Crystal  Symmetry  Functional  Electron effective mass [electron masses]
rhombohedral Cl6 Pb1 Pd1  R$\bar{3}$m  DFT (PBEsol)  0.35